{"formula": "Au4Zn", "sg": "No. 139", "xc": "r2SCAN meta-GGA", "formation energy per atom [eV/atom]": -0.10}
{"formula": "YScAl2N4", "sg": "No. 10", "case": "(001)-plane biaxial strain: +3.6%", "xc": "DFT (PBEsol)", "average volume per atom [A^3/atom]": 11.1}